Simulation summary

According to r2SCAN+rVV10, BaCeN2 (barium cerium nitride) (No. 194) has a density of 6.95 g/cm³, an energy above competing phases of -117 meV/atom and a cohesive energy of 5.39 eV/atom.

In experiments on BiB3O6 (C2), the density is 5.01 g/cm³. According to r²SCAN, BIBO (BiB3O6) has a density of 4.93 g/cm³, an energy above competing phases of 12 meV/atom and a cohesive energy of 6.09 eV/atom.

At the r2SCAN+rVV10 level, BaPtZn (P4/nmm) shows a density of 8.96 g/cm³, an energy above competing phases of 35 meV/atom, a cohesive energy of 4.01 eV/atom and a states at Fermi level of 0.29 per eV per atom.

At the r2SCAN+rVV10 level, Te5O12F6 (No. 147) shows a density of 5.69 g/cm³, an energy above competing phases of 3 meV/atom and a cohesive energy of 3.64 eV/atom.